Computed values

β-Si3N4(0001) (6.0 NH2/nm², 6.0 NH/nm²), surface Si atom (bonded to 3 N, and to O of the adsorbate; 1.4 Å below the adsorbate-free surface's top heavy atom) beside reacted HCHO (turned into CH4NO (with NH2 from the slab, on Si)), 0.67 nm⁻² coverage
functional: r²SCAN on r²SCAN+rVV10 geometries
remark: other products may be lower
Bader atomic charge q(Si) in the electronic ground state: 3.12 e
Bader charge on core-ionised Si, counting the hole's positive charge: 3.16 e